Compound & Case & Theory & Remark & Activation barrier from the adsorbed reactant [eV] \\
\hline
SiH$_{3}$SiH$_{2}$* fragmentation step giving SiH$_{3}$* + SiH$_{2}$* on an Mo(110) slab & - & r2SCAN+rVV10//rev-vdW-DF2 & the same calculation in rev-vdW-DF2 missed its lab check; the saddle is mainly another motion than the bond's breaking; further bonds break past the saddle & 0.27 \\
the reaction CCHCHO* → CCHCO* + H* on Ru(0001) & - & optB88-vdW//rev-vdW-DF2 & the same calculation in rev-vdW-DF2 missed its lab check & 0.50 \\
the reaction Rh(cod)(Cp)* → Rh(cyclo[CH2CH2CHCHCH2CHCHCH])(Cp)* + H* on Rh(111) precovered with 1.3 (Cp) per nm² & 1.57 nm² cell, cod: 1,5-cyclooctadiene & RPBE//rev-vdW-DF2 & the reactant is unbound in this method, so this means little & 0.78 \\